Computed values

compound  space group  case  functional  substitution energy [eV]
BaS2  C2/c  Se substituting for S, 1 in 16  GGA-PBEsol  0.2